Computed values

MS0 predicts that Ca4Ag3Ge [R-3m, #166] (external pressure of 4.5 GPa) has a density of states within about 0.2 eV of the Fermi level of 0.399 states/eV per atom.
PBEsol+SOC predicts that MgZnPbTiO6 [R3, #146] has a mean electron mass of 0.44 electron masses.
MACE-MPA-0 (machine-learned potential) gives Ag2CuPS4 [Ama2, #40] a shear modulus (Hill average) of 15.42 GPa, a Young's modulus (Hill average) of 42.28 GPa, a highest zone-centre vibration of the computed cell of 479.4 cm⁻¹, an energy relative to the I-4 order of 13.03 meV/atom, a Poisson's ratio (Hill average) of 0.371 and a longitudinal speed of sound in a polycrystal of 4.117 km/s.
PET-OMAD-S (machine-learned potential) gives ScBi (scandium bismuthide) [P213, #198] a shear modulus (Hill average) of 35.69 GPa, a Young's modulus (Hill average) of 90.91 GPa, an elastic constant C11 of 124.3 GPa, an elastic constant C12 of 38.22 GPa, an elastic constant C44 of 31.49 GPa and a Poisson's ratio (Hill average) of 0.274.
PBEsol gives Ta3Ru2CN4 [P3m1, #156] (remark: without LO-TO splitting) a top optical phonon of 647 cm⁻¹.
PBEsol predicts that CoIrAg14 [Cmmm, #65] has a volume of 16 Å³ per atom.
PBEsol predicts that PrPtPdAl [P63mc] (on the lattice of PrPtPdIn) has a net moment of 0.5 μB per atom.
HSE06 gives AlBiTe [Pnma, #62] a computed smallest direct gap of 1.592 eV and a median energy of the optical transitions of 3.836 eV.
PBEsol gives Ca3Cu2Cd2P4 [P-3m1, #164] (at the lattice parameters of Ca3Cu2Zn2P4) a shear modulus (Hill average) of 53.90 GPa, a Young's modulus (Hill average) of 136.3 GPa, an elastic constant C11 of 198.1 GPa, an elastic constant C12 of 74.75 GPa, an elastic constant C13 of 58.96 GPa and an elastic constant C33 of 118.6 GPa.
PET-OMAD-S (machine-learned potential) gives ordered SnHgSe0.5Te1.5 [I4/mmm, #139] an elastic constant C44 of 10.68 GPa, a Poisson's ratio (Hill average) of 0.343, a longitudinal speed of sound in a polycrystal of 2.966 km/s, a transverse speed of sound in a polycrystal of 1.449 km/s and an elastic Debye temperature of 160.1 K.
HSE06 predicts that CsTlCu2Br4 [I222, #23] (remark: doubtful: this method may have relaxed the cell to another structure than the given one) has a computed band gap of 4.2 eV.
BEEF-vdW predicts that La2Cu2O5 [P42/m] has an energy of formation of -2.2 eV per atom.
SCAN predicts that NbO (niobium monoxide) [Pm-3m, #221] (shear strain of +4.5% between the [001] and [110] directions) has a computed band gap of 0.0 eV. Experiment gives unstrained NbO (NaCl type, Pm-3m) a band gap of 0 eV (a metal, no gap).
HSEsol predicts that Ni6CuAgIn4 [I4/mmm, #139] (at the lattice parameters of Ni6CuAgAl4) has a density of states within about 0.4 eV of the Fermi level of 0.281 states/eV per atom.
LDA gives KNa4I5 [Immm] a computed smallest direct gap of 3.251 eV.
BLYP predicts that MgZn5S4Se2 [P3m1] has a hole mass (harmonic mean over directions) of 0.425 m_e.
PBEsol gives Ca2CdPSb [Cmc21, #36] (-0.5% axial strain in the [100] direction) a hole mass (harmonic mean over directions) of 0.417 m_e, an energy relative to the unstrained cell of 0.194 meV/atom and a uniaxial stress, positive in tension of -0.422 GPa.
r2SCAN+SOC predicts that UIrGa5 [P4/mmm, #123] has a density of states within about 0.2 eV of the Fermi level of 0.544 states/eV per atom.
r2SCAN gives Zr4FeCu3 [P4/mmm, #123] a computed band gap of 0.0 eV.
PET-MAD-S 1.6 (machine-learned potential) gives Pb2CdSnTe4 [R3m] an elastic constant C44 of 22.42 GPa, a Poisson's ratio (Hill average) of 0.323, a longitudinal speed of sound in a polycrystal of 2.909 km/s, a transverse speed of sound in a polycrystal of 1.488 km/s and an elastic Debye temperature of 155.3 K.
PBEsol predicts that Nb4PbGaC2 [P-6m2, #187] has an energy of formation of -0.5 eV per atom.
PBEsol predicts that SrSbO3 [C2/m] has a computed smallest direct gap of 1.652 eV.
WC predicts that PtPd3Fe4 [I4/mmm, #139] (NM calculation) has a density of states within about 0.4 eV of the Fermi level of 2.107 states/eV per atom.
vdW-DF2 gives PbClI [C2/m, #12] a mean electron mass of 0.46 electron masses.